When ordered Zn$_{0.5}$Cd$_{0.5}$Ga$_{0.5}$Al$_{1.5}$O$_{4}$ (space group R3m) is calculated with r2SCAN meta-GGA, the lattice constant a is 5.835 Å and the lattice constant c is 14.53 Å. When V substituting for Ta in TaMoS4 (space group P-6m2) (1 in 4) is calculated with PBE+D3(BJ), the lattice constant a is 3.208 Å, the lattice constant c is 11.98 Å, the mean distance from the doped site to its 6 nearest neighbours is 2.381 Å and the change in volume per atom is -1.442 %. When TaGaTe$_{4}$ (space group P2/m) is calculated with PBE+D3(BJ), the lattice constant a is 6.235 Å, the lattice constant b is 3.660 Å, the lattice constant c is 7.149 Å, the density is 7.752 g/cm³, the mean distance to the nearest neighbour is 2.779 Å and the β of the conventional cell is 92.37 °. When O substituting for N (next to 6 Mo) in TiMo3N4 (space group P-6m2) (under +1.5% of biaxial strain in the (0001) plane, 1 in 16) is calculated with DFT (PBE), the lattice constant a is 2.899 Å, the lattice constant c is 11.26 Å, the mean distance from the doped site to its 6 nearest neighbours is 2.275 Å and the change in volume per atom is 0.141 %. When a film with its surfaces parallel to the (101) planes of copper monoxide (about 8 Å thick) is calculated with DFT (PBEsol), the lattice constant a is 2.895 Å, the lattice constant b is 5.865 Å, the mean distance to the nearest neighbour is 1.856 Å and the height between the outermost atoms is 6.063 Å. Experiment gives WN (P-6m2) a = 2.893, c = 2.826 Å (simple hexagonal, 298 K) and a density of 15940 kg/m³ (hexagonal). When hexagonal tungsten mononitride (space group P-6m2) is calculated with DFT (PBEsol), the lattice constant a is 2.840 Å, the lattice constant c is 2.884 Å, the density is 16.30 g/cm³, the mean distance to the nearest neighbour is 2.184 Å and the shortest distance between two atoms is 2.184 Å. When ordered SnGe$_{1.5}$Si$_{0.5}$N$_{4}$ (space group Cm) is calculated with DFT (PBEsol), the lattice constant a is 10.29 Å, the lattice constant b is 5.942 Å and the lattice constant c is 6.001 Å. Experiment gives MgI2 (P-3m1) a = 4.14 Å (CdI2 type) and a density of 4.4 g/cm³. We ran r2SCAN+D3(BJ) on CdI2-type magnesium diiodide and found that its lattice constant a is 4.154 Å, its lattice constant c is 6.903 Å, its density is 4.478 g/cm³, its mean distance to the nearest neighbour is 2.920 Å and its mean spacing of the layers is 6.903 Å. When W$_{Mo}$ in molybdenum (3.12% W) is calculated with DFT (PBEsol), the lattice constant a is 3.132 Å, the mean distance from the doped site to its 8 nearest neighbours is 2.715 Å and the change in volume per atom is 0.100 %. We ran DFT (PBEsol) on Pd$_{Ni}$ (site 1 of 3) in Ni$_{3}$Pt (space group R-3m) (16.7% Pd) and found that its lattice constant a is 2.635 Å, its lattice constant c is 49.45 Å, its mean distance from the doped site to its 12 nearest neighbours is 2.616 Å and its change in volume per atom is 4.171 %. When ordered In$_{0.5}$Al$_{1.5}$BAs$_{3}$ (space group P1) is calculated with DFT (PBE), the lattice constant a is 3.869 Å, the lattice constant b is 6.808 Å, the lattice constant c is 10.29 Å, the density is 4.399 g/cm³, the mean distance to the nearest neighbour is 2.267 Å and the mean distance from In to its 4 nearest neighbours is 2.592 Å. When Mg$_{Ti}$ in Mo$_{2}$TaTi (space group Fm-3m) (1 in 8) is calculated with DFT (PBEsol), the lattice constant a is 6.337 Å, the mean distance from the doped site to its 8 nearest neighbours is 2.768 Å and the change in volume per atom is 0.349 %. We ran DFT (PBEsol) on GaSc$_{2}$N$_{3}$ (space group I4/mmm) and found that its lattice constant a is 3.126 Å, its lattice constant c is 13.15 Å, its density is 5.210 g/cm³, its mean distance to the nearest neighbour is 2.153 Å and its mean distance from Ga to its 6 nearest neighbours is 2.193 Å. In experiments on BiTe (P-3m1), a = 6.47 Å (298 K). When tsumoite (bismuth monotelluride) is calculated with PBE+D3(BJ), the lattice constant a is 4.425 Å and the lattice constant c is 23.80 Å. We ran DFT (PBE) on a two-dimensional structure of ordered In$_{0.5}$Ga$_{0.5}$Te and found that its lattice constant a is 4.256 Å and its height between the outermost atoms is 5.320 Å. We ran PBE+D3(BJ) on As$_{Se}$ (site 2 of 4) in WSSe (space group P3m1) (1 in 12) and found that its lattice constant a is 3.219 Å, its lattice constant c is 24.76 Å, its mean distance from the doped site to its 3 nearest neighbours is 2.544 Å and its change in volume per atom is -0.445 %. We ran rev-vdW-DF2 on GeSb$_{2}$Se$_{4}$ (space group R3m) and found that its lattice constant a is 4.024 Å, its lattice constant c is 39.00 Å, its density is 5.758 g/cm³, its mean distance to the nearest neighbour is 2.792 Å and its mean spacing of the layers is 13.00 Å. When MgZnTe2 (space group P-4m2) is calculated with DFT (PBEsol), the lattice constant a is 4.398 Å and the lattice constant c is 6.328 Å. We ran r2SCAN meta-GGA on ordered In$_{0.8}$Al$_{0.2}$Sb (space group Cm) and found that its lattice constant a is 7.932 Å, its lattice constant b is 22.89 Å, its lattice constant c is 4.583 Å, its density is 5.354 g/cm³, its mean distance to the nearest neighbour is 2.771 Å and its mean distance from Al to its 4 nearest neighbours is 2.700 Å. We ran r2SCAN meta-GGA on H$_{F}$ in lithium fluoride (1 in 27) and found that its lattice constant a is 3.992 Å, its mean distance from the doped site to its 6 nearest neighbours is 2.003 Å and its change in volume per atom is 0.107 %. We ran DFT (PBEsol) on an aluminum-for-magnesium substitution (Al_{Mg}) (next to 1 S and 3 Se) in Mg3SSeTe (space group #156) (1-in-12 replacement) and found that its lattice constant a is 4.247 Å, its lattice constant c is 10.37 Å, its mean distance from the doped site to its 4 nearest neighbours is 2.430 Å and its change in volume per atom is -0.328 %. We ran DFT (PBE) on NiPtGe$_{2}$ (space group Pmc2$_{1}$) and found that its lattice constant a is 3.605 Å, its lattice constant b is 6.066 Å, its lattice constant c is 5.579 Å, its density is 10.86 g/cm³, its mean distance to the nearest neighbour is 2.423 Å and its shortest distance between two atoms is 2.409 Å. We ran DFT (PBEsol) on S$_{N}$ in Ga$_{2}$NP (space group R3m) (1 in 7) and found that its lattice constant a is 3.588 Å, its lattice constant c is 17.51 Å, its mean distance from the doped site to its 4 nearest neighbours is 2.460 Å and its change in volume per atom is 4.663 %. We ran DFT (PBEsol) on Sr6SnGeO2 (space group P4/mmm) and found that its lattice constant a is 7.138 Å, its lattice constant c is 5.042 Å, its density is 4.843 g/cm³, its mean distance to the nearest neighbour is 2.729 Å and its mean distance from Sr to its 2 nearest neighbours is 2.523 Å. We ran DFT (PBEsol) on Ga$_{Ge}$ in ordered Ge$_{0.5}$Si$_{0.5}$O$_{2}$ (space group P-42$_{1}$m) (1 in 4) and found that its lattice constant a is 4.317 Å, its lattice constant c is 5.608 Å, its mean distance from the doped site to its 6 nearest neighbours is 1.938 Å and its change in volume per atom is 1.036 %. We ran DFT (PBE) on a vanadium-on-Sn substitution in SnSi$_{2}$Ge$_{3}$ (space group P3m1) (1 in 4) and found that its lattice constant a is 4.023 Å, its lattice constant c is 10.18 Å, its mean distance from the doped site to its 4 nearest neighbours is 2.452 Å and its change in volume per atom is -2.771 %. When Ba$_{Sr}$ in NbTiSr$_{2}$O$_{6}$ (space group I4/m) (1 in 6) is calculated with r2SCAN meta-GGA, the lattice constant a is 5.640 Å, the lattice constant c is 7.983 Å, the mean distance from the doped site to its 12 nearest neighbours is 2.845 Å and the change in volume per atom is 1.119 %. We ran r2SCAN meta-GGA on Li2AgIn2 (space group R3m) and found that its lattice constant a is 4.739 Å and its lattice constant c is 14.67 Å. When Hf$_{Zr}$ in zirconium(IV) selenide (space group Pca2$_{1}$) (1 in 8) is calculated with DFT (PBEsol), the lattice constant a is 6.660 Å, the lattice constant b is 6.321 Å, the lattice constant c is 6.372 Å, the mean distance from the doped site to its 7 nearest neighbours is 2.717 Å and the change in volume per atom is -0.115 %. When AlTi$_{4}$CN$_{2}$ (space group P3m1) is calculated with DFT (PBEsol), the lattice constant a is 2.996 Å and the lattice constant c is 23.23 Å. As measured, RhNb3 (Pm-3n) has a = 5.115 Å (A15, quenched from 1000 C, X-ray diffraction). When A15 RhNb$_{3}$ is calculated with DFT (PBEsol), the lattice constant a is 5.106 Å. When HgSr (Pm-3m) is measured, a = 3.93 Å (CsCl type). We ran DFT (PBE) on HgSr (space group Pm-3m) and found that its lattice constant a is 4.017 Å, its density is 7.383 g/cm³, its mean distance to the nearest neighbour is 3.479 Å and its mean distance from Hg to its 8 nearest neighbours is 3.479 Å.